{"formula": "Au3Sb", "sg": "I4/mmm", "xc": "GGA-PBEsol", "resistivity times mean free path, ρλ (in the basal plane) [10⁻¹⁶ Ω m²]": 11.20, "resistivity times mean free path, ρλ (along c) [10⁻¹⁶ Ω m²]": 11.88}
{"formula": "Zr3Al", "sg": "P-6m2, No. 187", "xc": "GGA-PBEsol", "resistivity times mean free path, ρλ (in the basal plane) [10⁻¹⁶ Ω m²]": 11.28, "resistivity times mean free path, ρλ (along c) [10⁻¹⁶ Ω m²]": 13.62}
{"formula": "SnScSr", "sg": "P4/nmm, No. 129", "xc": "GGA-PBEsol", "resistivity times mean free path, ρλ (in the basal plane) [10⁻¹⁶ Ω m²]": 19.86, "resistivity times mean free path, ρλ (along c) [10⁻¹⁶ Ω m²]": 29.99, "Poisson's ratio (Hill average)": 0.280, "longitudinal speed of sound in a polycrystal [km/s]": 3.872, "transverse speed of sound in a polycrystal [km/s]": 2.142, "elastic Debye temperature [K]": 227.4}
{"formula": "Y3PS2", "sg": "P-3m1, No. 164", "xc": "GGA-PBEsol", "resistivity times mean free path, ρλ (in the basal plane) [10⁻¹⁶ Ω m²]": 12.92, "resistivity times mean free path, ρλ (along c) [10⁻¹⁶ Ω m²]": 14.47, "Poisson's ratio (Hill average)": 0.253, "longitudinal speed of sound in a polycrystal [km/s]": 6.065, "transverse speed of sound in a polycrystal [km/s]": 3.489, "elastic Debye temperature [K]": 418.6}
{"formula": "VTiN", "sg": "P3m1, No. 156", "xc": "SOGGA", "resistivity times mean free path, ρλ (in the basal plane) [10⁻¹⁶ Ω m²]": 29.66, "resistivity times mean free path, ρλ (along c) [10⁻¹⁶ Ω m²]": 22.76}
{"formula": "Zr2C", "sg": "R-3m, No. 166", "xc": "r²SCAN", "resistivity times mean free path, ρλ (in the basal plane) [10⁻¹⁶ Ω m²]": 12.29, "resistivity times mean free path, ρλ (along c) [10⁻¹⁶ Ω m²]": 26.39}
{"formula": "LaZnGa2", "sg": "R-3m", "xc": "r²SCAN", "resistivity times mean free path, ρλ (in the basal plane) [10⁻¹⁶ Ω m²]": 19.72, "resistivity times mean free path, ρλ (along c) [10⁻¹⁶ Ω m²]": 19.84}
{"formula": "WC-type RuB", "xc": "GGA-PBEsol", "resistivity times mean free path, ρλ (in the basal plane) [10⁻¹⁶ Ω m²]": 8.082, "resistivity times mean free path, ρλ (along c) [10⁻¹⁶ Ω m²]": 24.85}